Compound & Case & Method & Remark & Fermi level above the 4H-SiC VBM at which charge states +1 and 0 have equal formation energy [eV] \\
\hline
C on Si's site near the interface of SiO2 on the polar faces of 4H-SiC (model 3) & 0.8 Å into the 4H-SiC from interface 1, the Si face, (0001), of 4H-SiC against SiO2, at a site bonded to 3 C + 1 O & TASK & one site in one model; one charge is only metastable; the same calculation in HSE06 missed its lab check & -0.23 \\